A tungsten monovacancy (VW) in 2H-WSe2 [P63/mmc] (2H polytype, at the measured lattice, charge 0, atom: W with 6 Se at 2.44 to 2.56 Å, 3.3 Å from the defect) was studied in HSE06 ΔSCF on r2SCAN geometries (remark: such values missed their lab check, which had only other elements; the ground state's spin is unsure), where its EB(W 4f) − EB(W 4f, perfect crystal) equals 0.22 eV.
The reaction [C4H7O]* + Ru(PhEt)(Et-chd) → [C4H7O]Ru(PhEt)* + Et-chd (Ru(PhEt)(Et-chd) = (1-ethyl-1,4-cyclohexadiene)(ethylbenzene)ruthenium) at a full inhibitor layer of butanal (bound by butanal → C4H7O* + ½ H2; 5.6 per nm²), less one molecule per cell, on clean TiN(100) (1.78 nm² periodic slab model) was studied in rev-vdW-DF2//r2SCAN+rVV10 (remark: not checked against measurements; from a constrained structure, not a true saddle; the true top may be higher), where its transition-state energy relative to the separated reactants equals 2.49 eV and its ΔE‡ (from the adsorbed state) equals 3.07 eV.
Within r2SCAN ΔSCF on r2SCAN+rVV10 geometries, a Hf atom (in C9H17HfN2O3; bonded to 2 N and 3 C, and to 2 O of the surface) of the adsorbed product of the step O-Hf(C5H5)(NMe2)2* + O3 → O-Hf(NMe2)2(C5H5O3)* (earlier: HfCp(NMe2)3 binds at O-H and loses NMe2 as HNMe2) on hydroxylated monoclinic HfO2 (-111) facet with 2.3 terminal OH and 2.3 μ-OH groups per nm² (areal coverage of 0.76 per square nanometer) (remark: not checked against measurements; the product may have lower forms; less sure for a transition metal in a compound) is found to have a ΔEB(Hf 4f7/2) vs. gas-phase CpHf[N(CH3)2]3 (Hf bonded to 3 N and 5 C) of 0.31 eV, an initial-state part of the Hf 4f7/2 shift (relative to Hf bonded to 3 N and 5 C in gaseous HfCp(NMe2)3) of 1.24 eV and a final-state (screening) part of the Hf 4f7/2 shift (relative to Hf bonded to 3 N and 5 C in gaseous HfCp(NMe2)3) of -0.93 eV.
Within rev-vdW-DF2//r2SCAN+rVV10, tricarbonyl(trimethylenemethane)ruthenium adsorbed on a full inhibitor layer of methanesulfonic acid (bound by MeSO3H + NH2* → CH3SO3* + NH3; 3.4 per nm²) on amorphous Si3N4 with 4.3 NH2 and 4.3 NH per nm² (1.16 nm² cell) (remark: not checked against measurements; one patch of a glass that a learned potential made; the slab has a lower form) is found to have an adsorption energy for molecular (undissociated) adsorption, negative if favorable of -0.54 eV.
Within r2SCAN+rVV10, hexafluoroacetylacetone (enol) adsorbed on a free sheet of graphene (molecular adsorption, coverage 0.77 nm⁻²) (remark: not checked against measurements) is found to have an adsorption energy (negative if bound) of -0.63 eV.
Within r2SCAN with HSE06 band edges, the argon interstitial (Ar_i) in MgO (atoms exchanged with reservoirs of the pure elements) (remark: a lower state may be missing; not checked against measurements) is found to have an E_form (EF at midgap) of 12.57 eV and a lowest-formation-energy charge state at midgap of 0.00 e.
Within r2SCAN ΔSCF on r2SCAN+rVV10 geometries, a C atom (in C12H15HfO; bonded to 3 C and Hf; one of 2 alike) of the adsorbed product of the step O-Hf(MeCp)2(OMe)* + H2O → O-Hf(MeCp)2(OH)* + MeOH (earlier: Hf(MeCp)2Me(OMe) binds at O-H and loses Me as CH4) on α-cristobalite SiO2(101) surface with 4.9 single silanol groups per nm² (areal coverage of 0.61 per square nanometer) (remark: not checked against measurements; the product may have lower forms) is found to have a core-level C 1s binding-energy shift (relative to C bonded to 3 C and Hf in gaseous Hf(MeCp)2Me(OMe)) of 0.52 eV, an initial-state part of the C 1s shift (relative to C bonded to 3 C and Hf in gaseous Hf(MeCp)2Me(OMe)) of 1.04 eV and a final-state (screening) part of the C 1s shift (relative to C bonded to 3 C and Hf in gaseous Hf(MeCp)2Me(OMe)) of -0.52 eV.
a neutral Rb atom interacting with a neutral Ir atom in vacuum (lowest state found, impact parameter b = 0, vs. Ecm) was studied in scalar-relativistic PBE0 (remark: not checked against measurements), where its minimum approach distance at an energy of 300 eV equals 0.944 Å, its minimum approach distance at an energy of 1000 eV equals 0.702 Å and its minimum approach distance at an energy of 3000 eV equals 0.515 Å.